Simulation summary

Crystal	Theory	Result
R32 Ni3Se2 (10-11)/I41/amd ZrSiO4 (110)	r2SCAN+rVV10	d_min (film–substrate) 2.07 angstrom; interfacial dipole shift 0.02 eV
C2/m Nb2Se (100)/P-31m SrSb2O6 (11-20)	r2SCAN+rVV10	d_min (film–substrate) 1.91 angstrom; interfacial dipole shift -0.57 eV
P3121 GeO2 (10-10)/Cmc21 Ca3Ti2O7 (110)	r2SCAN+rVV10	d_min (film–substrate) 1.75 angstrom
Im-3m V (111)/P63/mmc WS2 (0001)	r2SCAN+rVV10	d_min (film–substrate) 2.25 angstrom; interfacial dipole shift -0.76 eV
Im-3m Nb(100) on Pna21 ZnGeN2(010)	r2SCAN+rVV10	d_min (film–substrate) 2.00 angstrom; interfacial dipole shift -1.00 eV
P6/mmm TaB2(0001) on R3m InSe(0001)	r2SCAN+rVV10	d_min (film–substrate) 2.52 angstrom; interfacial dipole shift -0.20 eV
Fm-3m Al (111)/I-42m Zr3GeO8 (101)	r2SCAN+rVV10	d_min (film–substrate) 1.84 angstrom; interfacial dipole shift 1.61 eV
Fm-3m NiSi2 (110)/Fm-3m MgS (100)	r2SCAN+rVV10	d_min (film–substrate) 2.77 angstrom; interfacial dipole shift 0.60 eV
P-4m2 AlInAs2(100) [zincblende (110)] on F-43m SiC(100)	r2SCAN+rVV10	d_min (film–substrate) 1.83 angstrom
Fd-3m ZrMo2(100) on Fm-3m BaSe(100)	r2SCAN+rVV10	d_min (film–substrate) 2.61 angstrom; interfacial dipole shift 1.32 eV
F-43m GaAs (100)/Fd-3m ZnCr2O4 (100)	r2SCAN+rVV10	d_min (film–substrate) 1.90 angstrom; interfacial dipole shift -0.43 eV
I4/mcm Fe2B (001)/P21/c La2SiO5 (100)	r2SCAN+rVV10	d_min (film–substrate) 1.44 angstrom; interfacial dipole shift 3.46 eV
P-3m1 Sc2C (0001)/P-4m2 InGaAs2 (112) [zincblende (110)]	r2SCAN+rVV10	d_min (film–substrate) 2.69 angstrom; interfacial dipole shift -0.21 eV
Fm-3m Al (111)/Pbcm TlF (100)	r2SCAN+rVV10	d_min (film–substrate) 3.22 angstrom; interfacial dipole shift 0.45 eV
Pm-3m AuZn (110)/Cc Cu2SnS3 (010)	r2SCAN+rVV10	d_min (film–substrate) 2.31 angstrom; interfacial dipole shift -0.12 eV
Fm-3m AcH2 (111)/R-3 CrGeTe3 (0001)	r2SCAN+rVV10	d_min (film–substrate) 2.93 angstrom; interfacial dipole shift -2.22 eV
Pnma Ni2Ge (001)/P2/c InTaO4 (110)	r2SCAN+rVV10	d_min (film–substrate) 1.98 angstrom; interfacial dipole shift 0.23 eV
Fm-3m ScAs (100)/Fd-3m Ge (100)	r2SCAN+rVV10	d_min (film–substrate) 2.62 angstrom; interfacial dipole shift -0.43 eV
Pbcn Mo2C (010)/P-1 CaGe2O5 (010)	r2SCAN+rVV10	d_min (film–substrate) 1.84 angstrom; interfacial dipole shift -0.88 eV
I41md TaAs (001)/I-43d Sc4C3 (100)	r2SCAN+rVV10	d_min (film–substrate) 2.08 angstrom
R-3 CaPtF6(01-12) on P3121 GaPO4(10-10)	r2SCAN+rVV10	d_min (film–substrate) 1.90 angstrom
P6/mmm MgB2 (10-11)/F-43m SiC (110)	r2SCAN+rVV10	d_min (film–substrate) 1.75 angstrom; interfacial dipole shift -0.84 eV
Cmcm TiSi2 (010)/F-43m BP (110)	r2SCAN+rVV10	d_min (film–substrate) 2.14 angstrom; interfacial dipole shift -1.41 eV
P4/mbm Nb3B2 (100)/R-3m Ba3Nb2O8 (01-12)	r2SCAN+rVV10	d_min (film–substrate) 2.02 angstrom; interfacial dipole shift 1.66 eV